Calculated properties

Within SCAN, La3AlO [Pm-3m] is found to have a volume of 25.4 Å³ per atom. Ni2Pd3 [I4/mmm] was studied in DFT-r2SCAN, where its energy of formation equals 0.01 eV per atom. Within DFT-HSE06, Cs3 I4 Tl1 [R-3m, no. 166] is found to have a theoretical band gap of 3.78 eV. Cr3 Ga5 Sr1 [P4/nmm, no. 129] was studied in DFT-r2SCAN, where its largest atomic moment equals 3.43 μB, its magnetisation equals 0.00 T, its size of the spin polarisation at Fermi level equals 0.00 % and its lead of parallel spins over the best other order equals -205 meV per magnetic atom. B1 Co1 Ni1 [Pnma, no. 62] was studied in DFT-r2SCAN, where its shear modulus equals 106.7 GPa and its Young's modulus equals 282 GPa. Within r2SCAN+rVV10, Bi1 Mo1 O3 [R3c, no. 161] is found to have an energy of formation of -1.52 eV per atom. Within r2SCAN+DMFT at 600 K with J = 0.1 eV, La4Mo6O19 [I23] (j: 0.1, double counting: following, bands: r2scan, kelvin: 600) is found to have a magnetic ions' share of the states at the poorer edge of the gap by DMFT, taken as 0 if there is no gap or a wide band sets it of 0.00 %. Al2 Se5 Sr2 [C2/c, no. 15] was studied in DFT-r2SCAN, where its volume equals 28.1 Å³ per atom. Within DFT-r2SCAN, Ba1 O7 W2 [P2₁/c, no. 14] is found to have a volume of 13.7 Å³ per atom. Zr2Os3Zn [P63/mmc] was studied in DFT-r2SCAN, where its shear modulus equals 65 GPa and its Young's modulus equals 179 GPa. A (110)-oriented surface of Dy1 Fe10 Mo2 [Immm, no. 71] was studied in DFT-r2SCAN, where its surface energy equals 2.38 J/m². Within DFT-r2SCAN, a (11-20)-oriented surface of C1 O3 Sr1 [P6₂, no. 171] (remark: perhaps lowered by a distortion) is found to have a surface energy of 0.21 J/m².